Calculated properties

C2H7N3S2 [P-1, no. 2], at 2 GPa; HSE06+D3(BJ); calculated Eg (direct): 2.389 eV
BiCa2I [R-3m, no. 166]; evGW0@PBEsol; calculated Eg (direct): 1.844 eV
K4CdAs2 [R-3m]; HISS; calculated Eg (direct): 1.488 eV; direction-averaged hole mass mh (harmonic mean): 1.817 m_0
pseudowollastonite-type SrSiO3, -1.5% biaxial strain in the (010) plane; TASK; calculated Eg (direct): 7.511 eV
CdSnMg2Se4 [C2/m, no. 12]; B3LYP; calculated Eg (direct): 2.542 eV
Cs6GaBAs4 [C2]; DFT (r2SCAN); calculated Eg (direct): 1.837 eV
Sn6H18F2N2Pd [C2/m, no. 12], at 1.5 GPa; MN15; calculated Eg (direct): 5.240 eV
SnPb2SrTe3S [Pm, no. 6], on the lattice of CaPb2SnTe3S; hybrid DFT (HSE06); calculated Eg (direct): 1.150 eV; direction-averaged hole mass mh (harmonic mean): 0.134 m_0
HfSiC2 [P63mc, no. 186]; B3LYP; calculated Eg (direct): 2.238 eV
V2Li2SeTe3 [P3m1, no. 156], at 4 GPa; r2SCAN50; calculated Eg (direct): 2.929 eV
AlGaSbAs [Pmm2, no. 25]; DFT (LDA); calculated Eg (direct): 0.380 eV
Al4Ga4P5As3 [Pmm2, no. 25]; DFT (r2SCAN); calculated Eg (direct): 1.775 eV
MgCd3SSe3 [P3m1, no. 156]; HLE17; calculated Eg (direct): 1.929 eV
SnPbS2 [Amm2, no. 38], +0.5% biaxial strain in the (001) plane; hybrid DFT (HSE06); calculated Eg (direct): 1.328 eV
In2SiO5 [Pnma, no. 62]; SCAN0; calculated Eg (direct): 5.025 eV
Pb4SnSe3Te2 [R3m], +1.5% biaxial strain in the (11-20) plane; hybrid DFT (HSE06) (remark: doubtful: the cells may differ in a second way, such as a distortion that only some of them made, so their differences needn't come from the stated change); calculated Eg (direct): 0.874 eV
Cu2TiSe2Te [Imm2], +1.5% biaxial strain in the (001) plane; r2SCANh; calculated Eg (direct): 1.357 eV
Ag3TlTiS4 [P-43m]; WC; calculated Eg (direct): 1.906 eV
AuRb2Cs2Br2Cl [P2/m, no. 10]; DFT (r2SCAN); calculated Eg (direct): 3.885 eV
YSeCl [Pmmn, no. 59]; DFT (LDA); calculated Eg (direct): 2.179 eV
Ca3SiN3 [R-3, no. 148], on the lattice of Sr3SiN3; BLYP; calculated Eg (direct): 0.924 eV
Na2CsP [R3m, no. 160], on the lattice of CsNa2As; HSE12s; calculated Eg (direct): 0.587 eV
C4H10Cl2N10Zn [C2/c, no. 15]; hybrid DFT (HSE06); calculated Eg (direct): 5.743 eV
C12H16NiO2Se8 [P-1], on the lattice of C12H16NiO2S8; r2SCAN+D3(BJ); calculated Eg (direct): 0.461 eV
W3Se2Te4 [P-6m2, no. 187], -1% biaxial strain in the (0001) plane; GLLB-SC; calculated Eg (direct): 0.725 eV
C6H10Cl4N4Sn [P-1, no. 2], at 1 GPa; DFT (LDA); calculated Eg (direct): 1.554 eV
titanite-type CaGe2O5 [C2/c], +1.2% biaxial strain in the (100) plane; hybrid DFT (HSE06); calculated Eg (direct): 4.346 eV
double perovskite UMgBa2O6, +3% biaxial strain in the (111) plane, other dimensions held; r2SCANh; calculated Eg (direct): 3.296 eV
C6H16O14 [P-1, no. 2], -1.5% biaxial strain in the (001) plane, other dimensions held; HISS; calculated Eg (direct): 8.129 eV; direction-averaged hole mass mh (harmonic mean): 1.652 m_0
HgCd2S2Se [Imm2, no. 44]; PBE0@PBE; calculated Eg (direct): 1.819 eV
dry ice (CO2); HSE06+D3; calculated Eg (direct): 8.560 eV
BiMg2SbN4 [Pmn21, no. 31]; GW (G0W0 from PBEsol); calculated Eg (direct): 2.481 eV